{"formula": "clean Cu(111)", "case": "reaction H2O → OH* + H* (dissociative adsorption), surface supercell of 0.88 nm²", "xc": "transition-state theory on rev-vdW-DF2//r2SCAN+rVV10", "remark": "r2SCAN+rVV10 missed its lab check on barriers", "log10(k/s⁻¹) from the adsorbed state at 300 °C": 3.3, "log10(k/s⁻¹) from the adsorbed state at 400 °C": 4.7}
{"formula": "the aqueous cleavage of the Ga-N bond of [Ga(OH)3-NH2]⁻ (a cluster model of GaN in an alkali) by F⁻", "case": "3 further explicit waters, etchant at 1 mol/L, a path on which the metal first binds the new group", "xc": "ωB97M-V/C-PCM//B3LYP-D4", "remark": "this method missed its lab check; continuum solvation is poor at so high a charge; the metal has fewer neighbors than in many solids, so may react far more easily than its film; the metal may hold too few waters; ωB97M-V's barriers on metals are below measured ones", "activation free energy at 25 °C (largest rise from the reactants or any earlier minimum) [kJ/mol]": 57.1, "log10 of the reaction rate per bond in 1/s from the Eyring equation at 25 °C with 1 M etchant": 2.8}
{"formula": "intermediate in the aqueous oxidation of the Ge-Ge bond of Ge(OGeH3)2(GeH3)-GeH3 (a cluster model of germanium under its native oxide) by H2O2", "case": "3 further explicit waters, etchant at 1 mol/L, multistep oxidation; at this point: adduct", "xc": "ωB97M-V/SMD//B3LYP-D4", "Wiberg bond order (WBO) of the germanium–germanium bond to the leaving group": 0.91, "IAO partial charge of the central Ge [e]": 0.89, "IAO atomic charge on the departing Ge atom [e]": 0.24}
{"formula": "(01-12) face of α-AlF3 after addition of one AlF3 formula unit", "case": "reaction Al* + 3 F* + 2 Hdmae(g) → AlF(dmae)2(g) + 2 HF(g) (dmae = 2-dimethylaminoethoxide) at the added Al atom (originally bonded to 5 F), cell area 1.92 nm²", "xc": "r2SCAN+rVV10", "remark": "this method missed its lab check on which materials etch", "overall reaction energy per atom removed [eV]": 2.43}
{"formula": "otherwise hydrogen-terminated Ge(110) surface", "case": "reaction AlCl3(g) → AlCl2* + Cl* (dissociative adsorption) at two bonded surface atoms (bare Ge and bare Ge), surface supercell of 1.36 nm²", "xc": "r2SCAN+rVV10", "remark": "this method missed its lab check on barriers", "activation energy from the adsorbed state [eV]": 0.25, "apparent barrier referenced to separated reactants [eV]": -1.34, "reverse reaction barrier [eV]": 0.00}
{"formula": "gaseous PH2(hmds)", "case": "name: (bis(trimethylsilyl)amino)phosphine", "xc": "ωB97X-D3(BJ)", "P Hirshfeld charge [e]": 0.13, "net Hirshfeld charge on each monatomic H ligand of the central P [e]": -0.01, "net Hirshfeld charge on the bis(trimethylsilyl)amide (HMDS) ligand [e]": -0.10}
{"formula": "anatase TiO2", "case": "zinc incorporated on the titanium sublattice, net magnetization 1 μB (q = -1), 0 μB (q = -2)", "xc": "DD-r2SCAN", "remark": "one charge is never the lowest (negative U); from an extrapolated curve; such values missed their lab check", "reorganization energy in charge state -1, from the optimized geometry of charge state -2 [eV]": 1.34, "dimensionless Huang–Rhys coupling constant S for the defect relaxing in charge state -1 from its charge -2 geometry": 31}
{"formula": "2H-MoSe2", "sg": "P6_3/mmc, No. 194", "case": "carbon interstitial", "xc": "r2SCAN+rVV10 with HSE06 band edges", "remark": "a lower state may be missing; a charge may not be stable; a further charge may be stable", "upper limit of the stable charge-state range [e]": 1}
{"formula": "rhodium cluster containing 5 atoms on alpha-cristobalite SiO2(101), single silanol density 4.9 per nm²", "case": "lowest total energy among the structures sampled, no cluster-surface reaction", "xc": "rev-vdW-DF2", "remark": "the same calculation in r2SCAN+rVV10 missed its lab check; may include a change of the surface itself; the intact adatom is only metastable; rests on an intact structure that is metastable against reacting with the surface; a cluster changed between flat and heaped in this method", "energy gain per atom on clustering of isolated adatoms (positive if clustering is favorable) [eV]": 1.93, "E_detach (one atom to an isolated adatom) [eV]": 2.68}
{"formula": "Cu(CH3CH(CH3)NC(CH2)NCH(CH3)CH3) adsorbed on Al/Cu-terminated η2-CuAl(001) (axes b < c < a)", "xc": "rev-vdW-DF2", "net adsorbate charge (Bader partitioning of the electron density) [e]": -1.87, "ΔΦ_ads at an area of 1.48 nm² per adsorbate [eV]": -0.63, "harmonic ν_max of the adsorbate [1/cm]": 3075}
{"formula": "O vacancy close to the Ge(001)/Al2O3 interface", "case": "in amorphous Al2O3, 6.0 Å from interface 1 (Al2O3 on the top Ge(001) surface), site bonded to 3 Al", "xc": "TASK", "remark": "one site in one model; one charge is only metastable; includes a wider rearrangement of the stack; the same calculation in HSE06 missed its lab check", "thermodynamic transition level ε(+1/0) relative to the Ge valence band maximum [eV]": 1.30}
{"formula": "2H-MoS2", "sg": "P63/mmc", "case": "O on S's site next to interstitial H, 2H polytype, at the measured lattice, charge 0, Cs symmetry, local vibrational mode: the 3rd highest of 4, a bend or wag of H across its bond to O", "xc": "DFT (r2SCAN)", "Δω_harm (H→D at the defect) [1/cm]": -150.8, "ratio of harmonic wavenumbers before and after replacing the H atom in the defect with deuterium": 1.293, "isotopic shift in harmonic frequency when the defect's ¹⁶O is replaced by ¹⁸O [1/cm]": -6.1}
{"formula": "cyclo[C(CH2CH3)(O)CHCCHCH] adsorbed on Ir(100)", "xc": "RPBE//rev-vdW-DF2", "remark": "the same calculation in rev-vdW-DF2 missed its lab check", "formation energy taking CH4(g), H2O(g) and H2(g) as reference states [eV]": 8.70}
{"formula": "GaN", "case": "complex of germanium incorporated on the gallium sublattice and a native nitrogen interstitial, net magnetization 2 μB (q = +2), 1 μB (q = +1)", "xc": "r2SCAN + one-dimensional multiphonon theory with HSE06 coupling", "remark": "the pair isn't bound at some charges; the carrier changes its orbital on the way; from an extrapolated curve; other routes probably dominate; such values missed their lab check badly, and real capture can be far faster", "direct nonradiative multiphonon electron capture cross section at room temperature, initial charge state +2 [cm²]": 2.1e-17}
{"formula": "amorphous In-Ga mixed oxide with a molar In-to-Ga ratio of 2:1", "case": "O atom (bonded to 3 In at 2.06 to 2.13 Å), quenched sample no. 3, free of defects", "xc": "r2SCAN with semicore states", "remark": "such values missed their lab check; a learned potential made the glass", "NQCC C_Q for ¹⁷O [MHz]": 4.82}
{"formula": "NbN", "sg": "P-6m2, No. 187", "case": "In solute, rich limits from the elemental reference phases or the onset of spontaneous vacancy formation, neglecting secondary compound phases", "xc": "RPBE on r2SCAN geometries", "remark": "not checked against measurements", "equilibrium interstitial diffusion activation energy Q in the Nb-rich limit, measured from its lowest-energy site [eV]": 11.32, "equilibrium interstitial diffusion activation energy Q in the N-rich limit, measured from its lowest-energy site [eV]": 13.23}
{"formula": "SiF4 adsorbed on bare β-Ga2O3(010)", "case": "coverage 0.73 per nm², reacted: split into SiF3 (on Ga and O) and F (on Ga), 1 Si-F bond opened", "xc": "RPBE-D3//r2SCAN+rVV10", "remark": "not checked against measurements; the surface is metastable, as it has a lower form; other products may be lower", "E_ads for reactive adsorption from the gas phase (negative if exothermic) [eV]": -1.95}
{"formula": "wurtzite GaN co-doped with Li (8.33% of cation sites) and Zr (16.7% of cation sites)", "case": "fully relaxed, one Ga36Zr8Li4N48 SQS, uniform switching through the layered hexagonal (P6_3/mmc) structure", "xc": "DFT (r2SCAN)", "remark": "not checked against measurements", "transition-state energy for polarization switching, relative to the initial polar state [meV per formula unit]": 270.1, "ΔE between final and initial polarization states, E_final − E_initial, with dopants kept on their original sites [meV per formula unit]": 3.1, "spontaneous polarisation along c, taken as half the switched charge [μC cm⁻²]": 121.6}
{"formula": "fluorinated α-Al2O3(0001), with 10.2 F per nm²", "case": "reaction Al(NMe2)2* + F* + Ga(NMe2)3(g) → Al(NMe2)3* + GaF(NMe2)2(g) at a top Al atom (originally bonded to 3 F and 3 O), in a rebuilt form of the surface, 1.37 nm² cell", "xc": "r2SCAN+rVV10", "remark": "not checked against measurements; a state may be metastable; the surface has many rebuilt forms, and lower ones may exist", "reaction energy of the ligand's uptake [eV]": 0.93}
{"formula": "the reaction Ru(PhEt)(chd)* → Ru(PhEt)* + chd* on Ru(10-15) precovered with 5.9 O per nm²", "case": "1.69 nm² cell, PhEt: ethylbenzene, chd: 1,3-cyclohexadiene", "xc": "optB88-vdW//rev-vdW-DF2", "remark": "the same calculation in rev-vdW-DF2 missed its lab check on clean surfaces' barriers; a bond is so stretched that an adsorbate may be little more than its pieces; the layer rearranges into a higher form than its reference, and a lower one may exist; the barrier may be far too high, as the path may not begin at the reactant's lowest pose; the search may have missed a lower arrangement of the layer; only an estimate, as no saddle converged", "activation energy from the adsorbed reactant [eV]": 0.56}
{"formula": "freestanding anatase (I41/amd) TiO2 (101) slab with 6 cation layers", "case": "2×1 surface cell, unpassivated surfaces, 2 Nd_Ti and 1 V_O per 39 Å² supercell, dopants in the central layers of the slab", "xc": "LDA on r2SCAN+rVV10 geometries", "remark": "not checked against measurements", "solution energy (taking up hexagonal Nd2O3 and giving off rutile TiO2) [eV per Nd]": 0.962, "absolute change on doping in the vacuum-level difference between the two faces [eV]": 0.40}
{"formula": "F/Ag(100) with 6.0 F atoms nm⁻² adsorbed on the originally clean surface", "case": "removal of one surface atom as Ag(g), cell area 1.33 nm²", "xc": "RPBE//r2SCAN+rVV10", "remark": "not checked against measurements; an upper bound", "E_removal (easiest site found, any ligands from the surface) [eV]": 2.09}
{"formula": "dissociation of adsorbed CoCl2 into adsorbed CoCl and Cl on Al/Co-terminated CoAl(110) with 14.3 preadsorbed Al atoms per nm²", "case": "A = 0.91 nm²", "xc": "rev-vdW-DF2", "length of the breaking Co-Cl bond in the transition state [Å]": 4.51, "imaginary frequency of the transition state (magnitude, rigid slab) [1/cm]": 15, "net charge on the adsorbate at the saddle point (Bader partitioning) [e]": -3.47, "ZPE difference between transition state and initial state [eV]": -0.01}
{"formula": "TiRu", "sg": "Pm-3m, No. 221", "case": "Hf solute, rich limits from the elemental reference phases or the onset of spontaneous vacancy formation, neglecting secondary compound phases", "xc": "optB86b-vdW on r2SCAN geometries", "remark": "the same calculation in r2SCAN missed its lab check; may not be converged with the cell's size; this route is in doubt", "equilibrium activation energy Q for diffusion via Ru vacancies in the Ru-rich limit, measured from its lowest-energy site [eV]": 10.17, "equilibrium activation energy for diffusion by the Ru vacancy mechanism, relative to its most stable site (Ti-rich limit) [eV]": 5.58}
{"formula": "amorphous InGaZnO_x (In/Ga/Zn molar ratio 2/3/1)", "case": "O atom (bonded to 1 In and 2 Ga; 3.60 Å from the defect) at an O vacancy (charge +2; the missing O was bonded to 1 In and 2 Ga; nearest metals In at 2.0 Å, Ga at 2.3 Å, Ga at 2.5 Å, Ga at 3.5 Å and Ga at 3.7 Å)", "xc": "DFT (r2SCAN)", "remark": "not checked against measurements; a learned potential made the glass; includes a lasting rearrangement of the glass; without the cell's charged background, about 0.2 eV higher per unit of positive charge; with the core hole its sign may differ", "initial-state chemical shift of the O 1s binding energy from its mean in the defect-free film [eV]": -0.61, "initial-state contribution to the O 1s binding energy shift, referenced to the same atom with no defect present [eV]": -0.38}
{"formula": "amorphous Ga-Zn oxide (Ga:Zn = 2:1)", "case": "O atom (neighbours Ga at 1.84 Å (which has 4 O), Ga at 1.86 Å (5 O), Ga at 1.96 Å (5 O)), defect-free, quenched sample 8, 1 eV broadening, energy scale calibrated to ZnO's measured peak", "xc": "r2SCAN with half a core hole", "remark": "such values missed their lab check; a learned potential made the glass", "onset energy of the oxygen K-edge NEXAFS spectrum at the 0.25 Mb level [eV]": 533.30, "centroid energy of the O K-edge absorption spectrum between 528 and 548 eV [eV]": 539.59, "location of the 1st of 3 maxima in the O K-edge absorption cross-section [eV]": 535.4, "O K-edge absorption peak energy (2nd of 3 peaks) [eV]": 541.1, "energy position of peak 3 of 3 in the O K-edge absorption spectrum [eV]": 543.9}
{"formula": "amorphous In-Zn mixed oxide with a molar In-to-Zn ratio of 1:5", "case": "In atom (bonded to 4 O; to 5 O without the defect; 2.42 Å from the defect) at an O vacancy (charge +2; the missing O was bonded to 2 In and 2 Zn; nearest metals In at 2.4 Å, In at 2.5 Å, Zn at 2.6 Å, Zn at 2.6 Å and Zn at 3.4 Å)", "xc": "DFT (r2SCAN)", "remark": "not checked against measurements; a learned potential made the glass; without the cell's charged background, about 0.2 eV higher per unit of positive charge; with the core hole its sign may differ", "initial-state chemical shift of the In 1s binding energy from its mean in the defect-free film [eV]": 0.50, "initial-state contribution to the In 1s binding energy shift, referenced to the same atom with no defect present [eV]": 0.30}
{"formula": "amorphous InGaZnO_x (In/Ga/Zn molar ratio 3/2/1)", "case": "In atom (bonded to 6 O at 2.10 to 2.25 Å), quenched sample no. 4, free of defects", "xc": "r2SCAN with semicore states", "remark": "such values missed their lab check, which had only other elements; a learned potential made the glass", "nuclear quadrupole interaction constant C_Q(¹¹⁵In) [MHz]": -186}
{"formula": "gas-phase oxidative addition of N2H4 to MoI4 to form Mo(NH2)2I4", "xc": "ωB97X-D3(BJ)", "TS entropy for step 2 of 2 at 298 K and 1 bar relative to the separated reactants, triplet path [J/(mol K)]": -168.4, "zero-point contribution to the transition-state enthalpy relative to the separated reactants, triplet path, step 2 of 2 [kJ/mol]": -2.6}
{"formula": "gaseous Ni(C2H4)(CO)2", "case": "name: dicarbonyl(ethylene)nickel", "xc": "binary-encounter-Bethe (BEB) theory on G0W0 levels//ωB97X-D3(BJ)", "remark": "not checked against measurements", "maximum total electron-impact ionization cross section [Å²]": 15.7, "electron energy E_max at peak ionization cross section [eV]": 94}
{"formula": "Si vacancy with 3 N in place of 3 C beside it near the interface of SiO2 on the polar faces of 4H-SiC", "case": "3.2 Å from the SiO2/4H-SiC(0001) Si-face interface (interface 1), on the 4H-SiC side", "xc": "hybrid DFT (HSE06)", "remark": "one site in one model; this method missed its lab check", "thermodynamic charge-state transition energy (0/-1) measured from the valence band top of 4H-SiC [eV]": 1.45}
{"formula": "arsenic dangling bond with two Ga neighbours and one Al neighbour plus an added H atom, near an Al2O3/GaAs(001) (As-terminated) interface", "case": "in the GaAs layer, 1.0 Å from its lower arsenic-terminated (001) boundary with Al2O3 (interface 2)", "xc": "hybrid DFT (HSE06)", "remark": "one site in one model; a lower structure may be missing; not checked against measurements", "passivation energy referenced to molecular H2 (negative = exothermic, E_F at mid-gap of GaAs) [eV]": 0.44}